## TaB2 (P6/mmm), Ge migration by the vacancy mechanism, on Ta's site, paired with a vacancy of Ta
RPBE on r²SCAN geometries results
remark: not checked against measurements; activation energies built on it missed their lab check
migration barrier (within the (001) plane): 4.45 eV
upper bound on the migration barrier (in all three dimensions): 7.57 eV
top of the highest hop in which the guest moves (above the lowest guest-vacancy pair): 0.94 eV

## niobium monocarbide (NbC) (Fm-3m), interstitial Ta (Ta_i) diffusion
r2SCAN results
remark: not checked against measurements
migration barrier (in all three dimensions): 0.59 eV
solution energy at the highest saddle (against bulk Ta): 10.61 eV
energy of the true interstitial above the lowest form, where it takes a host atom's site: 0.27 eV
migration barrier as a true interstitial, never resting on a host atom's site: 0.38 eV

## IrSi (Pnma), In migration by the vacancy mechanism, on Si's site, paired with a vacancy of Si, axes b < a < c
RPBE on r²SCAN geometries results
remark: not checked against measurements; an upper bound; activation energies built on it missed their lab check
migration barrier (along [010]): 1.39 eV
upper bound on the migration barrier (within the (001) plane): 2.23 eV
upper bound on the migration barrier (in all three dimensions): 2.41 eV
top of the highest hop in which the guest moves (above the lowest guest-vacancy pair): 0.58 eV

## Al3Ni2 (P-3m1), vacancy-mediated Rh diffusion, on the Ni sublattice, in a pair with one Ni vacancy
optB86b-vdW on r²SCAN geometries results
remark: not checked against measurements; activation energies built on it missed their lab check
migration barrier (within the (001) plane): 2.60 eV
upper bound on the migration barrier (in all three dimensions): 2.65 eV
top of the highest hop in which the guest moves (above the lowest guest-vacancy pair): 2.65 eV

## titanium monocarbide (TiC) (Fm-3m), vacancy-mediated Bi diffusion, on the Ti sublattice, in a pair with one Ti vacancy
optB86b-vdW on r²SCAN geometries results
remark: not checked against measurements; a lower path may be missing; activation energies built on it missed their lab check
migration barrier (in all three dimensions): 5.62 eV
top of the highest hop in which the guest moves (above the lowest guest-vacancy pair): 5.62 eV

## vanadium mononitride (VN) (P-6m2), interstitial Ge (Ge_i) diffusion
PBEsol on r²SCAN geometries results
remark: not checked against measurements
migration barrier (in all three dimensions): 1.59 eV
solution energy at the highest saddle (against bulk Ge): 13.33 eV
energy of the true interstitial above the lowest form, where it takes a host atom's site: 0.23 eV
migration barrier as a true interstitial, never resting on a host atom's site: 1.36 eV

## zirconium (Zr) (P63/mmc), vacancy-mediated Ge diffusion, on the Zr sublattice, in a pair with one Zr vacancy
optB86b-vdW on r²SCAN geometries results
remark: not checked against measurements
migration barrier (within the (001) plane): 1.04 eV
upper bound on the migration barrier (in all three dimensions): 1.17 eV
top of the highest hop in which the guest moves (above the lowest guest-vacancy pair): 1.04 eV
solute-vacancy binding energy (positive if they attract): 0.17 eV

## trinickel silicide (Ni3Si) (Pm-3m), interstitial Rh (Rh_i) diffusion
RPBE on r²SCAN geometries results
remark: not checked against measurements
migration barrier (within the (010) plane): 1.09 eV
migration barrier (in all three dimensions): 1.28 eV
solution energy at the highest saddle (against bulk Rh): 4.28 eV

## zincblende aluminum arsenide, interstitial Br (Br_i) diffusion, path: the lowest for long-range travel, charge +1
HSE06 results
remark: not checked against measurements
migration barrier: 1.25 eV
migration volume (positive if pressure raises the barrier): 4.9 Å³
slope of the migration barrier with tensile biaxial strain in the (001) plane (minimum over orientations): -70 meV/%
slope of the migration barrier with tensile biaxial strain in the (001) plane (maximum over orientations): 67 meV/%
slope of the migration barrier with tensile strain under uniaxial stress along [110] (minimum over orientations): -38 meV/%
slope of the migration barrier with tensile strain under uniaxial stress along [110] (maximum over orientations): 33 meV/%

## hafnium diboride (HfB2) (P6/mmm), vacancy-mediated K diffusion, on the Hf sublattice, in a pair with one Hf vacancy
r2SCAN results
remark: not checked against measurements; activation energies built on it missed their lab check
migration barrier (within the (001) plane): 5.40 eV
upper bound on the migration barrier (in all three dimensions): 8.74 eV
top of the highest hop in which the guest moves (above the lowest guest-vacancy pair): 1.99 eV

## rhombohedral LAO (R-3c), interstitial Zn (Zn_i) diffusion, path: the lowest for long-range travel, charge +2
PBEsol results
remark: not checked against measurements
migration barrier: 0.98 eV

## diffusion of the substitutional S–Al-vacancy pair along the Σ3 (111)[1-10] STGB of CsCl-type RuAl
RPBE results
remark: not checked against measurements; a path might leave an antisite behind; a lower path may exist
migration barrier (along [1-10]): 1.89 eV
migration barrier (along [11-2]): 1.89 eV

## zirconium monocarbide (ZrC) (Fm-3m), vacancy-mediated Au diffusion, on the C sublattice, in a pair with one C vacancy
RPBE on r²SCAN geometries results
remark: not checked against measurements; activation energies built on it missed their lab check
migration barrier (in all three dimensions): 3.25 eV
top of the highest hop in which the guest moves (above the lowest guest-vacancy pair): 2.13 eV

## zincblende gallium(III) phosphide (F-43m), interstitial Br (Br_i) diffusion, path: the lowest for long-range travel, charge +1
PBEsol results
remark: not checked against measurements
migration barrier: 1.10 eV
migration volume (positive if pressure raises the barrier): 4.2 Å³
slope of the migration barrier with tensile biaxial strain in the (001) plane (minimum over orientations): -76 meV/%
slope of the migration barrier with tensile biaxial strain in the (001) plane (maximum over orientations): 79 meV/%
slope of the migration barrier with tensile strain under uniaxial stress along [110] (minimum over orientations): -40 meV/%
slope of the migration barrier with tensile strain under uniaxial stress along [110] (maximum over orientations): 43 meV/%

## quartz-type germania, interstitial K (K_i) diffusion, path: the lowest for long-range travel along one line, charge +1
HSE06 results
remark: not checked against measurements
migration barrier: 0.13 eV
migration volume (positive if pressure raises the barrier): 2.5 Å³
slope of the migration barrier with tensile biaxial strain in the (001) plane: -16 meV/%
slope of the migration barrier with tensile strain under uniaxial stress along [100] (minimum over orientations): -68 meV/%
slope of the migration barrier with tensile strain under uniaxial stress along [100] (maximum over orientations): 25 meV/%